Compound, Space group, measured, Functional, Formation energy from the elements [eV atom⁻¹]
PrPd4Te2, P4_2/mnm, -, DFT (r2SCAN), -0.8
YCo2Si2, I4/mmm, -, DFT (r2SCAN), -0.8
LaSi2 (lanthanum disilicide), P6/mmm, LaSi2 (I41/amd): formation enthalpy -44.4 kcal/mol (298 K), DFT (r2SCAN), -0.7
Zr3AlB5, R32, -, DFT (r2SCAN), -0.8
Y3Ni2Be2Si4, Immm, -, DFT (r2SCAN), -0.8
YMoB4, Pbam, -, DFT (r2SCAN), -0.7
BiIn2S4, P4/nnc, -, DFT (r2SCAN), -0.6
Ni2MnO3, P-3m1, -, DFT (r2SCAN), -1.4
AgInS2 (silver indium disulfide), P4_12_12, -, DFT (r2SCAN), -0.5
Cd2Sc3SbS8, R-3m, -, hybrid DFT (HSE06), -1.4
TlLaS2, R-3m, -, r²SCAN+rVV10, -1.7
Cs8HgIn10, P4/nnc, -, DFT (r2SCAN), -0.2
Sn3TeS5, P31m, -, r²SCAN+rVV10, -0.4
Ti4Ta4Fe15Si9, F-43m, -, DFT (r2SCAN), -0.3
Sc3Hf2Pt2Au3Sn5, Imm2, -, hybrid DFT (HSE06), -0.9
CaV4O11, C2/m, -, DFT (r2SCAN), -2.7
PbCuGe2O6, Pbca, -, r²SCAN+U, -1.6
Li3Pd2CuH9, R-3m, -, DFT (r2SCAN), -0.1
TaWCr, Imma, -, DFT (PBEsol), 0.0
Ti3Nb3SbTe13, R3m, -, r²SCAN+rVV10, -0.6
Ni2V2TeSeBr4, P3m1, -, DFT (r2SCAN), -0.9
SmAuBi2, P4/nmm, -, DFT (PBEsol), -0.6
Na2PrIO6, P21/c, -, DFT (r2SCAN), -1.8
Ga2Sn2Ge, I-4, -, r²SCAN+rVV10, 0.1